## polar orthorhombic (Pca21) ZrO₂, (101) film, biaxial strain ε = 0%, uniform switching, spacer layer becoming polar and polar layer becoming spacer
r²SCAN+rVV10 results
remark: not checked against measurements
½ΔP on switching, c-axis component: 53.8 μC/cm²
spontaneous polarization P_s perpendicular to the film plane: 38.7 μC/cm²

## diamond cubic Si [Fd-3m], Ge on Si's site next to Se on Si's site, net spin 1 μB at charge +1 and 0 μB at charge 0
HISS results
ΔQ (+1/0): 0.35 amu^½ Å
ΔR_max between charge states +1 and 0: 0.02 Å

## orthorhombic Hf₀.₅Zr₀.₅O₂ MIM structure (W(001) electrodes, O excess of 6.0 atoms/nm²), added Al atom (bonded to 3 O at 1.82 to 1.88 Å and 2 W at 2.69 to 2.92 Å; 0.6 Å outside the electrode's outer plane that the polarization points towards) at Al on W's site (0.6 Å outside the electrode's outer plane that the polarization points towards) in a stack
PBEsol ΔSCF on r²SCAN geometries results
remark: atoms' shifts narrowly missed their lab check; one small model of the interface; the stack has a lower, rebuilt form; the oxide's binding energies are probably too high
Al 2p CEBE (zero at E_F, scale calibrated to one measured line): 73.86 eV

## ferroelectric orthorhombic HfO₂, Sr at the Hf position next to Sr at the Hf position, charge 0, spin 1, about C1 symmetry, nucleus: Sr with 8 O at 2.32 to 3.02 Å, part of the defect, 2.32 Å from the atom with the most spin
HSE06 results
remark: the electron may be partly the host's own; the isotropic part lacks core polarization
⁸⁷Sr Fermi contact constant a: -11.5 MHz
b(⁸⁷Sr) (hyperfine convention A∥ = a + 2b): -3.41 MHz